First-principles data

Calculations on K$_{2}$NaAlAs$_{2}$ (Ibam) with r2SCAN+rVV10 yield a pressure derivative of the average refractive index (dn/dP) of -7.97 10⁻³ per GPa, a largest stress-optical coefficient of 28.96 per TPa, a largest longitudinal-mode acousto-optic figure of merit of 15.31 10⁻¹⁵ s³/kg and a highest value of the Brillouin figure n⁷p²/(ρv) of 69.2 10⁻⁹ m² s/kg.

With r²SCAN, we obtain for CsBrClF (Cm) a pressure derivative of the average refractive index (dn/dP) of 58.92 10⁻³ per GPa, a largest longitudinal-mode acousto-optic figure of merit of 106.2 10⁻¹⁵ s³/kg and a highest value of the Brillouin figure n⁷p²/(ρv) of 1340.6 10⁻⁹ m² s/kg.

Calculations on ZrO$_{2}$ (Pbcn) with r²SCAN yield a pressure derivative of the average refractive index (dn/dP) of 1.96 10⁻³ per GPa, a largest stress-optical coefficient of 13.61 per TPa, a largest longitudinal-mode acousto-optic figure of merit of 1.65 10⁻¹⁵ s³/kg and a highest value of the Brillouin figure n⁷p²/(ρv) of 121.4 10⁻⁹ m² s/kg.

Calculations on Sb$_{3}$AsO$_{6}$ (P2$_{1}$) with r2SCAN+rVV10 yield a pressure derivative of the average refractive index (dn/dP) of 49.44 10⁻³ per GPa, a largest stress-optical coefficient of 15.81 per TPa, a largest longitudinal-mode acousto-optic figure of merit of 104.8 10⁻¹⁵ s³/kg and a highest value of the Brillouin figure n⁷p²/(ρv) of 1430.4 10⁻⁹ m² s/kg.

Calculations on Na2LiGa3Te6 (I-42d) with r2SCAN+rVV10 yield a pressure derivative of the average refractive index (dn/dP) of 23.64 10⁻³ per GPa, a largest stress-optical coefficient of 153.8 per TPa, a largest longitudinal-mode acousto-optic figure of merit of 56.02 10⁻¹⁵ s³/kg and a highest value of the Brillouin figure n⁷p²/(ρv) of 735.1 10⁻⁹ m² s/kg.

Calculations on Cs$_{4}$Br$_{9}$Cl$_{3}$ (Pm) with r2SCAN+rVV10 yield a pressure derivative of the average refractive index (dn/dP) of 63.02 10⁻³ per GPa, a largest stress-optical coefficient of 166.9 per TPa, a largest longitudinal-mode acousto-optic figure of merit of 200.86 10⁻¹⁵ s³/kg and a highest value of the Brillouin figure n⁷p²/(ρv) of 2081.3 10⁻⁹ m² s/kg.

With r2SCAN+rVV10, we obtain for K2Te (Fm-3m) a pressure derivative of the average refractive index (dn/dP) of 9.22 10⁻³ per GPa, a largest stress-optical coefficient of 4.9 per TPa, a largest longitudinal-mode acousto-optic figure of merit of 1.40 10⁻¹⁵ s³/kg and a highest value of the Brillouin figure n⁷p²/(ρv) of 24.2 10⁻⁹ m² s/kg.

With r²SCAN, we obtain for Ba2BiScO5 (I4mm) a pressure derivative of the average refractive index (dn/dP) of 8.30 10⁻³ per GPa, a largest stress-optical coefficient of 8.67 per TPa, a largest longitudinal-mode acousto-optic figure of merit of 9.79 10⁻¹⁵ s³/kg and a highest value of the Brillouin figure n⁷p²/(ρv) of 242.9 10⁻⁹ m² s/kg.

Calculations on CaPbS2 (R-3m) with r2SCAN+rVV10 yield a pressure derivative of the average refractive index (dn/dP) of 8.78 10⁻³ per GPa, a largest stress-optical coefficient of 30.17 per TPa, a largest longitudinal-mode acousto-optic figure of merit of 15.43 10⁻¹⁵ s³/kg and a highest value of the Brillouin figure n⁷p²/(ρv) of 862 10⁻⁹ m² s/kg.

With r2SCAN+rVV10, we obtain for Cs$_{2}$TeSe$_{2}$ (Cmc2$_{1}$) a pressure derivative of the average refractive index (dn/dP) of 161.68 10⁻³ per GPa, a largest stress-optical coefficient of 177.6 per TPa, a largest longitudinal-mode acousto-optic figure of merit of 955.25 10⁻¹⁵ s³/kg and a highest value of the Brillouin figure n⁷p²/(ρv) of 14440 10⁻⁹ m² s/kg.

Calculations on CaHgOBr$_{2}$ (P2$_{1}$/m) with r²SCAN yield a pressure derivative of the average refractive index (dn/dP) of 27.24 10⁻³ per GPa, a largest stress-optical coefficient of 38.53 per TPa, a largest longitudinal-mode acousto-optic figure of merit of 47.44 10⁻¹⁵ s³/kg and a highest value of the Brillouin figure n⁷p²/(ρv) of 945 10⁻⁹ m² s/kg.

With r2SCAN+rVV10, we obtain for NaCl-type KI a pressure derivative of the average refractive index (dn/dP) of 31.30 10⁻³ per GPa, a largest stress-optical coefficient of 8.4 per TPa, a largest longitudinal-mode acousto-optic figure of merit of 18.36 10⁻¹⁵ s³/kg and a highest value of the Brillouin figure n⁷p²/(ρv) of 185.2 10⁻⁹ m² s/kg.